{"formula": "MnO2", "sg": "Fd-3m", "case": "neutral O vacancy, 24-atom cell", "xc": "DFT-r2SCAN", "remark": "not the ground state", "average outward relaxation of the first-neighbor shell around the defect [angstrom]": 0.017, "largest host-atom relaxation distance [angstrom]": 0.051}